formula & system & functional & average length of the O–W bonds anchoring the molecules to the surface [angstrom] & Bader charge of the largest adsorbed moiety of a molecule, averaged over the molecules [e] & μ$_{cell}$(inhibited) − μ$_{cell}$(uninhibited), positive for the positive end outward [e Å] \\
\hline
clean tungsten (110) surface & inhibitor layer of ethanol (bound by EtOH → C2H5O* + ½ H2), 1.48 nm² slab cell, inhibitor loading 0.7 molecules/nm² & r2SCAN+rVV10 & 2.19 & -0.65 & 0.44 \\